First-principles data

## Cs2O (R-3m)
vdW-DF2 results
remark: doubtful: it relaxed to a cell whose proportions differ from the given one's by over 8%
conduction-band effective mass: 0.31 m₀

## Au2CuSn3 (C2/m), (001) in-plane biaxial strain of +1.5%, no out-of-plane cell relaxation
DFT-LDA results
density of states within about 0.4 eV of the Fermi energy: 0.396 states/eV per atom

## VNbO4 (Pmma), spins antiparallel between neighbouring (010) planes
PBE+U results
remark: doubtful: it includes the strain energy of another functional's geometry
total energy referenced to the ferromagnetically initialised calculation: 344.7 meV per V atom

## silver cobaltite (P4/mmm), at p = 8 GPa
DFT (PBE) results
remark: not the ground state
net magnetization: 0.8 μB per atom

## Cr2Si (P-3m1), -1.6% (11-20) biaxial strain
DFT (PBE) results
remark: doubtful
strain perpendicular to the (11-20) plane: 1.323 %

## manganese monoselenide (P63/mmc)
WC results
net magnetization: 0.0 μB per atom

## MnP-type FeAs (Pnma), -0.75% biaxial strain in the (100) plane
DFT (PBEsol) results
distance from As to its farthest first-shell neighbor: 2.445 Å
strain perpendicular to the (100) plane: 0.615 %

## Sn2ZrPbO6 (P4/mmm)
SevenNet-l3i5 (machine-learned potential) results
lowest zone-centre optic mode frequency (negative when imaginary): -223.2 cm-1

## CrMoO6, ultrathin sheet
DFT (PBEsol) results
remark: doubtful
ionisation energy: 8.6 eV

## CuAu-I GaAlAs2
rSCAN results
reciprocal of the direction-averaged inverse hole effective mass: 0.194 m₀

## Zr3WMo2N6 (P3m1), at 5 GPa
PET-MAD-S 1.6 (machine-learned potential) results
average volume per atom: 11 Å³ per atom

## Ba2BiTaO6 (P4/mmm)
r2SCAN meta-GGA results
average volume per atom: 16 Å³ per atom